Compound  Symmetry  System  Theory  Remark  Result
an adlayer of CH3 on Ir(111)  -  1.03 nm² cell  rev-vdW-DF2  -  work function for an areal density of 1.0 adsorbates per nm² 5.55 eV; mean atoms-in-molecules (Bader) net charge per adsorbate at 1.0 per square nanometre -0.10 e; work function for an areal density of 3.9 adsorbates per nm² 5.13 eV; mean atoms-in-molecules (Bader) net charge per adsorbate at 3.9 per square nanometre -0.12 e; work function for an areal density of 5.8 adsorbates per nm² 4.97 eV; mean atoms-in-molecules (Bader) net charge per adsorbate at 5.8 per square nanometre -0.13 e
adsorbed CN layer on N-terminated ε-phase TaN(101̄1)  -  surface cell area 1.12 nm²  rev-vdW-DF2  the surface itself rearranges; a forced packing, past saturation  work function for an areal density of 12.5 adsorbates per nm² 8.64 eV; mean atoms-in-molecules (Bader) net charge per adsorbate at 12.5 per square nanometre -0.40 e
one Au atom adsorbed on 6% biaxially tensile-strained free-standing pristine graphene  -  adsorption minimum, periodically repeated 72-atom sheet  r²SCAN+rVV10  -  Φ (atom side) 4.89 eV
Br-covered TiN(100) at a coverage of 8.4 Br atoms/nm², starting from the clean surface  -  0.71 nm² surface cell  RPBE//r²SCAN+rVV10  -  WF 5.49 eV; ΔWF vs. unmodified surface 2.85 eV
pseudomorphic Cu on Ag(111)  -  1 monolayer  r²SCAN+rVV10  -  WF 4.44 eV; min. distance, first deposited layer to substrate silver atoms 2.64 Å; net Bader charge per atom of the first layer 0.02 e; top-layer spin magnetic moment per atom (Hirshfeld, absolute value) 0.00 μ_B; first moment of the top layer's d-projected DOS relative to EF -2.14 eV
layer of atomically adsorbed chlorine on the (110) face of tetragonal MoSi₂ terminated by molybdenum and silicon  -  surface cell area 1.25 nm²  rev-vdW-DF2  -  work function for an areal density of 0.8 adsorbates per nm² 4.86 eV; mean atoms-in-molecules (Bader) net charge per adsorbate at 0.8 per square nanometre -0.56 e; work function for an areal density of 3.2 adsorbates per nm² 5.84 eV; mean atoms-in-molecules (Bader) net charge per adsorbate at 3.2 per square nanometre -0.52 e; work function for an areal density of 5.6 adsorbates per nm² 6.50 eV; mean atoms-in-molecules (Bader) net charge per adsorbate at 5.6 per square nanometre -0.49 e
Al3Sc  Pm-3m  free-standing 1.3 nm thick (110) film, 9 atomic layers, both faces Al-terminated  PBEsol on rescaled r²SCAN geometries  this method missed its lab check on elements' work functions  work function Φ 4.14 eV
bare (111) face of copper  -  full inhibitor layer of butylsilane (bound by SiH3(nBu) → SiC4H11* + ½ H2), grafting density 6.1 molecules/nm², 1.48 nm² simulation cell  r²SCAN+rVV10  a denser layer of further products may form  electron work function 3.51 eV
cobalt disilicide  #225  freestanding 0.6-nm-diameter nanowire oriented along the [100] direction, Co₄Si₈ per period, 12 atoms in total  RPBE on rescaled r²SCAN geometries  this method missed its lab check on elements' work functions; partly reconstructed from the ideal cut  work function Φ 4.28 eV
copper dialuminide  #140  unsupported (100) film with a thickness of 1.1 nm, made, 11 atomic layers, symmetric Al termination, as-cut d12 = 1.09 Å to the subsurface Al layer  r²SCAN  this method missed its lab check on elements' work functions  work function Φ 4.51 eV
Sr adatom on freestanding N-doped divacancy graphene with 4 N atoms substituted at the vacancy edge  -  adsorption minimum, periodically repeated 70-atom sheet  r²SCAN+rVV10  -  Φ (atom side) 3.15 eV
bare (110) face of molybdenum  -  inhibitor layer of butyltrihydroxysilane (bound by Si(nBu)(OH)3 → SiC4H11O3* + ½ H2), grafting density 0.7 molecules/nm², 1.54 nm² simulation cell  r²SCAN+rVV10  -  electron work function 4.09 eV
adsorbed NH on Si-terminated PtSi(011), with lattice axes ordered b < a < c  -  surface cell area 1.58 nm²  rev-vdW-DF2  the surface itself rearranges; lies above a mixture of thinner and denser layers in rev-vdW-DF2  work function for an areal density of 5.1 adsorbates per nm² 4.22 eV; mean atoms-in-molecules (Bader) net charge per adsorbate at 5.1 per square nanometre -1.25 e; work function for an areal density of 10.8 adsorbates per nm² 4.75 eV; mean atoms-in-molecules (Bader) net charge per adsorbate at 10.8 per square nanometre -1.15 e
rhodium metal  #225  freestanding 0.83-nm-diameter nanowire oriented along the [100] direction, periodic cell containing 15 atoms  PBEsol on rescaled r²SCAN geometries  this method missed its lab check on elements' work functions  work function Φ 4.64 eV
platinum  #225  freestanding 0.46-nm-diameter nanowire oriented along the [110] direction, periodic cell containing 3 atoms  RPBE on rescaled PBEsol geometries  this method missed its lab check on elements' work functions  work function Φ 5.08 eV
rhodium aluminide  #221  freestanding 0.8-nm-diameter nanowire oriented along the [110] direction, Al₈Rh₈ per period, 16 atoms in total  RPBE on rescaled r²SCAN geometries  this method missed its lab check on elements' work functions  work function Φ 4.15 eV
pseudomorphic Re on V(100)  -  2 monolayers  r²SCAN+rVV10  the slab's magnetism may be an artefact  WF 4.69 eV; min. distance, first deposited layer to substrate vanadium atoms 2.64 Å; net Bader charge per atom of the first layer -0.48 e; top-layer spin magnetic moment per atom (Hirshfeld, absolute value) 0.00 μ_B; first moment of the top layer's d-projected DOS relative to EF -0.80 eV
pseudomorphic Ta film on Rh(100)  -  3 atomic layers thick  r²SCAN+rVV10  -  WF 5.05 eV; min. distance, first deposited layer to substrate rhodium atoms 2.79 Å; net Bader charge per atom of the first layer 0.49 e; top-layer spin magnetic moment per atom (Hirshfeld, absolute value) 0.00 μ_B; first moment of the top layer's d-projected DOS relative to EF 1.14 eV
pseudomorphic Os film on Ta(110)  -  3 atomic layers thick  r²SCAN+rVV10  -  WF 5.04 eV; min. distance, first deposited layer to substrate tantalum atoms 2.66 Å; net Bader charge per atom of the first layer -0.54 e; top-layer spin magnetic moment per atom (Hirshfeld, absolute value) 0.48 μ_B; first moment of the top layer's d-projected DOS relative to EF -1.51 eV
adlayer of tmeda on Co/Si-terminated CoSi(100)  -  1.17 nm² cell, tmeda: tetramethylethylenediamine  rev-vdW-DF2  -  work function for an areal density of 0.9 adsorbates per nm² 3.33 eV; mean atoms-in-molecules (Bader) net charge per adsorbate at 0.9 per square nanometre 0.11 e; work function for an areal density of 1.7 adsorbates per nm² 2.46 eV; mean atoms-in-molecules (Bader) net charge per adsorbate at 1.7 per square nanometre 0.00 e; work function for an areal density of 2.6 adsorbates per nm² 2.77 eV; mean atoms-in-molecules (Bader) net charge per adsorbate at 2.6 per square nanometre 0.02 e
pseudomorphic Ta on bare TiC(100)  -  1 monolayer  r²SCAN+rVV10  -  WF 4.32 eV; min. distance, first deposited layer to substrate carbon atoms 2.05 Å; net Bader charge per atom of the first layer 0.29 e; top-layer spin magnetic moment per atom (Hirshfeld, absolute value) 0.71 μ_B; first moment of the top layer's d-projected DOS relative to EF 1.08 eV
one Ca atom on free-standing graphene with a six-atom hole (one ring) whose 6 rim atoms are replaced by N  -  where it lands, in a periodic sheet of 66 atoms  r²SCAN+rVV10  -  Φ (atom side) 3.78 eV
an adlayer of CH3C on Si-terminated C54-TiSi2(111)  -  1.36 nm² cell  rev-vdW-DF2  -  work function for an areal density of 8.8 adsorbates per nm² 3.77 eV; mean atoms-in-molecules (Bader) net charge per adsorbate at 8.8 per square nanometre -1.77 e
C₆H₆ adlayer/TiSi(210) (Si-terminated, b < c < a)  -  surface cell area 0.97 nm²  rev-vdW-DF2  -  work function for an areal density of 4.1 adsorbates per nm² 3.52 eV; mean atoms-in-molecules (Bader) net charge per adsorbate at 4.1 per square nanometre -0.05 e